Within r2SCAN, NbAuAl (P-6m2) is found to have a unit-cell edge length a of 4.386 Å, a unit-cell parameter c of 3.037 Å, a ρ of 10.40 g cm⁻³, an average nearest-neighbour interatomic distance of 2.672 Å and a closest atom–atom distance of 2.532 Å.

A 2D slab of Sn2GeS2Se4 (C2/m) (2 layers) was studied in PET-OMat-S+D3(BJ) (machine-learned potential), where its cleavage energy Ecl equals 0.38 J/m2.

Within LDA, a (101) slab of Al5AgNi4 (P4/mmm) (11.3 Å film) (remark: doubtful: it includes the strain energy of another functional's geometry) is found to have a surface energy of 2.45 J/m2.

Nb_In in zinc-blende indium arsenide (25% Nb) was studied in SCAN, where its net μ_spin per cell equals 1.938 μ_B and its max. atomic spin moment ms equals 1.574 μ_B.

Within r2SCAN, a (11-20) slab of Ni2PdPt (R-3m) (5.3 Å film) is found to have a work function of 4.66 eV.

Neutral B_i in CuIrCa2N (P4/mmm) (30-atom cell) was studied in HSE06, where its N(E) within ~0.4 eV of EF equals 0.264 states/eV per atom.

Within PBEsol, a neutral V vacancy (site 2 of 2) in V2FeGa (Ama2) (32-atom cell, from the pure elements) is found to have a formation energy of 2.79 eV.

N_O (site 3 of 5) in alpha-nickel molybdate (C2/m) (3.12% N) was studied in HSE03 (remark: doubtful), where its computed largest energy gap near the Fermi level equals 1.596 eV. In experiments on undoped NiMoO4 (C2/m), the band gap is 2.0 eV.

Y_Pd in pyrite-type palladium pernitride (12.5% Y) was studied in vdW-DF2, where its computed E_LUMO − E_HOMO equals 0.000 eV.

Neutral V_Sb (7-fold site) in Cu6CaSb4 (P3) (33-atom cell) was studied in r2SCAN, where its mean outward NN displacement Δr around the defect equals 0.060 Å and its maximum host-atom displacement Δr_max equals 0.340 Å.

Neutral V_In (site 1 of 2) in AlGaIn4N6 (P3) (36-atom cell) was studied in HSE06, where its computed largest energy gap near the Fermi level equals 0.768 eV, its computed E_LUMO − E_HOMO equals 0.768 eV, its net μ_spin per cell equals 3 μ_B and its max. atomic spin moment ms equals 0.684 μ_B.

Within HSE06, Li2SiS3 (Cc) is found to have a ΔEf of -1.15 eV per atom.